Calculated properties

compound & space group & case & theory & remark & result \\
\hline
HfNBr3* → HfNBr2* + Br* on Hf/N-terminated HfN(100) & - & - & rev-vdW-DF2 & this method puts whole depositions too far uphill & surface reaction energy ΔE, each adsorbate in its own cell 0.30 eV \\
Co(PF3)3 on Co(0001) & - & - & r2SCAN+rVV10//rev-vdW-DF2 & the same calculation in rev-vdW-DF2 missed its lab check; a bond is so stretched that an adsorbate may be little more than its pieces; a ligand is bound by another atom than usual; its magnetic state may differ from rev-vdW-DF2's; some starts fell apart, so it may be short-lived & E_f (vs. Co(s), HF(g), PH3(g), H2(g)) -8.29 eV \\
hafnium silicate & No. 141 & defect pair of Y replacing Hf and an O monovacancy, most stable geometry for each charge state & HSE06 hybrid DFT & not checked against measurements & formation energy change ΔE_form at the VBM for defect charge -1 and a -1.5% hydrostatic change in cell volume 95 meV; formation energy change ΔE_form at the VBM for defect charge -1 and a +1.5% hydrostatic change in cell volume -108 meV; change in defect formation energy at -2% biaxial strain in the (001) plane for charge state -1, with the Fermi level at the VBM 155 meV; change in defect formation energy at +2% biaxial strain in the (001) plane for charge state -1, with the Fermi level at the VBM -217 meV; E_form(ε = -1%) − E_form(ε = 0), uniaxial σ ∥ [100], q = -1, EF = EV, lowest-energy orientation 23 meV; E_form(ε = +1%) − E_form(ε = 0), uniaxial σ ∥ [100], q = -1, EF = EV, lowest-energy orientation -62 meV \\
cation–anion co-doped tetragonal Hf0.5Zr0.5O2 (P42/nmc) with La on 12.5% of cation sites and F on 6.25% of anion sites & - & zero pressure, one Hf14Zr14La4O60F4 SQS & DFT-LDA & not checked against measurements; the tetragonal cell is distorted, and is tetragonal only on average & ε∞ (mean) 5.13 \\
SiH3CH3(ads) → SiH2CH3(ads) + H(ads) on C54 TiSi2(111) (Si termination, C6H6 precoverage 1.7 nm⁻²) & - & slab area 1.82 × 10⁻¹⁴ cm² per cell & RPBE//rev-vdW-DF2 & - & reverse activation barrier from the separately adsorbed products 0.54 eV \\
amorphous In-Ga oxide (In:Ga = 1:2) & - & O atom (neighbours Ga at 1.86 Å (which has 4 O), Ga at 1.87 Å (4 O), In at 2.10 Å (4 O)), defect-free, quenched sample 7, 1 eV broadening, energy scale calibrated to ZnO's measured peak & r2SCAN with half a core hole & such values missed their lab check; a learned potential made the glass & onset energy of the oxygen K-edge NEXAFS spectrum at the 0.25 Mb level 532.21 eV; center of mass of the O K-edge XAS spectrum between 528 and 548 eV 538.70 eV; O K-edge XAS peak position (1st of 3 peaks) 536.1 eV; O K-edge NEXAFS peak energy (2nd peak out of 3) 538.1 eV; O K-edge XANES peak position (peak 3 of 3) 541.0 eV \\
a-SiO2 with F at an areal density of 4.1 × 10¹⁴ cm⁻² & - & etch step (*O)2SiF2 + CH3F(g) → (*O)SiF3 + *OCH3 (CH3F breaking the Si-O back bond; once the site has reacted with 1 HF), Si site, starting coordination 2 F (1.56, 1.57 Å) + 2 O (1.60, 1.60 Å), rupture of the 1.60 Å bond, lateral cell area 1.45 nm² & transition-state theory on HSE06-D3(BJ)//r2SCAN+rVV10 with a ωB97M-V cluster correction & r2SCAN+rVV10 missed its lab check on barriers; one patch of a glass that a learned potential made; one site of one small amorphous model; the surface is metastable, as it has a lower form & log10(r/s⁻¹) for barrier crossing per vacant site from the gas at 1 Torr and 25 °C -36.3; log10(r/s⁻¹) for barrier crossing per vacant site from the gas at 1 Torr and 250 °C -20.0; log10(r/s⁻¹) for barrier crossing per vacant site from the gas at 1 Torr and 600 °C -11.1; log10 of the forward rate constant (s⁻¹) at 25 °C, starting from the adsorbed reactant -30.0; log10 of the forward rate constant (s⁻¹) at 250 °C, starting from the adsorbed reactant -12.1; log10 of the forward rate constant (s⁻¹) at 600 °C, starting from the adsorbed reactant -2.5 \\
corundum (alumina) & - & interstitial Mo atom, net spin moment: 1 μB for charge -1, 0 μB for charge -2 & r2SCAN meta-GGA & one charge is never the lowest (negative U); such energies were too low in their lab check & photon energy of vertical emission on electron capture at charge -1, if radiative 0.10 eV; E_abs for electron photoemission to the conduction band from q = -2 (vertical) 2.24 eV; Eem for hole capture at q = -2 (vertical, if radiative) 4.91 eV; vertical optical transition energy for hole ionization at q = -1 7.05 eV \\
amorphous InGaO_x (In/Ga = 1/1) & - & Ga atom (bonded to 4 O; 2.57 Å from the defect) at interstitial H (charge -1; as H on metal; nearest metals Ga at 1.5 Å, Ga at 2.6 Å, Ga at 2.9 Å, In at 2.9 Å and Ga at 3.0 Å) & r2SCAN meta-GGA & not checked against measurements; a learned potential made the glass; usually not the lowest form at this charge; includes a lasting rearrangement of the glass; without the cell's charged background, about 0.2 eV higher per unit of positive charge; with the core hole its sign may differ & Ga 1s binding energy shift without final-state effects, relative to the Ga average in the defect-free film -0.40 eV; defect-induced initial-state shift in the Ga 1s binding energy of the same atom 0.00 eV \\
tin dioxide & No. 136 & rutile-type structure, uniaxial tension along [110], other stresses relaxed & RPBE & past the first instability in r2SCAN & true stress at 10% elongation 16.7 GPa; true stress at 12.5% elongation 17.6 GPa; true stress at 13.6% elongation 17.8 GPa; true stress at 15% elongation 17.5 GPa; true stress at 17.5% elongation 16.9 GPa \\
gas-phase dissociative electron attachment e⁻ + Ge(NHMe)(NEtMe) → Ge(NHMe) + NEtMe⁻ & - & - & CCSD(T)//ωB97X-D3(BJ) & not checked against measurements & thermodynamic energy threshold E_thr at 0 K 2.49 eV \\
wurtzite AlN & P63mc & Ga on Al's site next to a vacancy of N, net spin 1 μB at charge 0 and 0 μB at charge -1, in a metastable form at charge 0 & r2SCAN + one-dimensional multiphonon theory with HSE06 coupling & a lower electronic state was found; such values missed their lab check badly, and real capture can be far faster & direct NMP electron capture cross section, 300 K, charge state 0 1e-17 cm² \\
glassy InGaZnO4 & - & reaction Zn-O + HBr → Zn-Br + H-O of one molecule with one Zn-O bond, at one 1.97 Å bond picked as typical, with the attacked Zn bonded to 4 O, and the leaving O to 1 Zn, 1 Ga and 2 In at angles of 104°, 106° and 112° to the bond, in the product & r2SCAN+rVV10 & a learned potential made the glass; other bonds change too; the molecule falls apart with no barrier & Bader charge on the attacked Zn atom 1.25 e; Bader charge of the leaving oxygen -1.33 e; QTAIM charge of the molecule's Br atom -0.56 e; net atomic charge of the transferred H from Bader analysis 0.64 e \\
Al3Ru2 & No. 139 & Be diffusion by exchange with a vacancy, Al-site substitutional–vacancy pair, vacancy also on the Al site & PBEsol on r2SCAN geometries & the same calculation in r2SCAN missed its lab check & diffusion activation energy at constant vacancy concentration 0.95 eV \\
HfO2(001) (monoclinic, clean surface) & - & surface O atom (bonded to 2 Hf, and to Ru of the adsorbate; level with the adsorbate-free surface's top heavy atom) beside intact adsorbed Ru(EtCp)2, surface coverage 0.95 nm⁻² & r2SCAN+rVV10 & the surface is metastable, as it has a lower form; partly dissociated, with a bond stretched by over 18%; a bond of the surface opens & shortest O–Hf bond length 2.00 Å; d_max(O–Hf) 2.09 Å; O(surface)-Ru(adsorbate) bond distance 2.07 Å \\
reaction Ir(MeCp)(cod)* + O* → Ir(cyclo[C(CH2)CHCHCHCH])(cod)* + OH* on Ir(100) & - & cod: 1,5-cyclooctadiene & harmonic transition-state theory on RPBE//rev-vdW-DF2 & an adsorbate's ring lies on the surface, and has nearly left its metal & log10 kb (s⁻¹ per site, unit coverages) at 300 °C -7.6 \\